Q: What does r2SCANh give for orthorhombic CaAgAsO₄ (Cmcm)?
A: The theoretical bandgap is 2.84 eV.

Q: What does r2SCANh give for monoclinic Hf₇Ti(CN₂)₁₆ (C2)?
A: The theoretical bandgap is 2.87 eV.